Simulation summary

aqueous [Ru(C3H3O4)(H2O)4]⁺ ion, octahedral, singlet, ligand bound by 2 carboxyl O, protonated at carboxyl O; ligand, in any protonation state: malonate
functional: ωB97M-V/SMD//B3LYP-D4 with no outer waters
partial charge on Ru from IAO population analysis: 0.92 e
q_IAO(malonate): -0.58 e
IAO charge per coordinated H2O (avg.): 0.17 e
intrinsic atomic orbital (IAO) charge of the most positive hydrogen: 0.440 e